DFT results

Q: What does DFT-r2SCAN give for V2TiMoSi4 (Pm)?
A: The energy of formation is -0.45 eV per atom.

Q: What does DFT-HSE06 give for F6FeInPb (P3m1, #156)?
A: The energy of formation is -2.33 eV per atom.

Task: estimate the SevenNet-0 (machine-learned potential) result for Ge7C (Cm) (remark: doubtful: it relaxed to a cell whose proportions differ from the given one's by over 8%).
Answer: energy of formation 0.26 eV per atom

Q: What does DFT-r2SCAN give for anti-K2NiF4-type OSb2Sr4?
A: The energy of formation is -1.83 eV per atom.

Task: estimate the DFT (LDA) result for MgNaSb (P4/nmm, #129).
Answer: energy of formation -0.52 eV per atom

Q: What does MS-B86bl give for In2SnI4 (C2/m)?
A: The energy of formation is -0.42 eV per atom.

Task: estimate the DFT-r2SCAN result for CrHfN (P4/nmm, #129) (remark: doubtful).
Answer: energy of formation -1.14 eV per atom

Task: estimate the DFT-HSE06 result for CuPtZn (I4mm, #107).
Answer: energy of formation -0.40 eV per atom

Q: What does DFT-HSE06 give for Cu4K2LiNaSe4 (C2/m, #12)?
A: The energy of formation is -0.80 eV per atom.

Task: estimate the DFT-r2SCAN result for AlGaIn2Se4 (C2, #5).
Answer: energy of formation -0.62 eV per atom

Q: What does r2SCAN+rVV10 give for HfCrSi2C4 (P3m1)?
A: The energy of formation is -0.02 eV per atom.

Q: What does MACE-MPA-0 (machine-learned potential) give for Hg2Mg3S3Te2 (R3m)?
A: The energy of formation is -0.74 eV per atom.

Q: What does DFT-PBEsol give for Co4Al4SiGe3 (I4mm)?
A: The energy of formation is -0.41 eV per atom.

Q: What does DFT-PBEsol give for SrMgO2 (P4/mmm)?
A: The energy of formation is -2.45 eV per atom.

Q: What does DFT-HSE06 give for Hf3Co3Ni3In2Ga (Imm2) (remark: doubtful: it includes the strain energy of another functional's geometry)?
A: The energy of formation is -0.55 eV per atom.

Task: estimate the r2SCAN+D3(BJ) result for K2Se2Zn (Ibam, #72).
Answer: energy of formation -1.24 eV per atom

Q: What does SevenNet-0 (machine-learned potential) give for Ga2Al2B3P7 (Imm2)?
A: The energy of formation is -0.30 eV per atom.

Q: What does RPA@r2SCAN give for AlGaN4Sc2 (R3m, #160)?
A: The energy of formation is -1.39 eV per atom.

Q: What does WC give for N3Ta2V (P-62c, #190) (remark: doubtful: it includes the strain energy of another functional's geometry)?
A: The energy of formation is -1.49 eV per atom.

Q: What does DFT-PBEsol give for Ca2Sn2AsP (P4mm)?
A: The energy of formation is -0.76 eV per atom.

Task: estimate the r2SCAN+rVV10 result for HgMg3Te8Zn4 (P3m1, #156) (remark: doubtful: it includes the strain energy of another functional's geometry).
Answer: energy of formation -0.64 eV per atom

Q: What does MS2 give for ZrPtZnIn (F-43m) (remark: doubtful: it includes the strain energy of another functional's geometry)?
A: The energy of formation is -0.60 eV per atom.

Q: What does MS-PBEl give for Ta2CoIr3 (R-3m)?
A: The energy of formation is -0.31 eV per atom.

Q: What does DFT-PBEsol give for Y2Ni2Sn (Immm)?
A: The energy of formation is -0.62 eV per atom.